Co2 Fe2 Ni1 [I4mm, no. 107] was studied in MACE-MPA-0 (machine-learned potential), where its elastic stiffness constant C44 equals 130.7 GPa.
Within MACE-MPA-0 (machine-learned potential), C1 Hf5 O4 [R3̄m, no. 166] is found to have an elastic stiffness constant C44 of 89.63 GPa, a VRH Poisson's ratio of 0.345, a polycrystalline longitudinal sound velocity of 5.204 km/s, a polycrystalline transverse sound velocity of 2.533 km/s and a Debye temperature Θ_D from the average sound velocity of 372.0 K.
ScAlO3 [R3c] was studied in MACE-MPA-0 (machine-learned potential), where its elastic stiffness constant C44 equals 101.5 GPa, its VRH Poisson's ratio equals 0.260, its polycrystalline longitudinal sound velocity equals 8.927 km/s, its polycrystalline transverse sound velocity equals 5.085 km/s and its Debye temperature Θ_D from the average sound velocity equals 780.6 K. Measurements on ScAlO3 (perovskite, Pnma) find a longitudinal speed of sound of 10.08 km/s (isotropic aggregate value) and a transverse speed of sound of 5.72 km/s (isotropic aggregate value).
Within EAM (force field), Ag1 Ni1 [P4/mmm, no. 123] is found to have an elastic stiffness constant C44 of 58.61 GPa, a VRH Poisson's ratio of 0.366, a polycrystalline longitudinal sound velocity of 4.316 km/s, a polycrystalline transverse sound velocity of 1.987 km/s and a Debye temperature Θ_D from the average sound velocity of 273.0 K.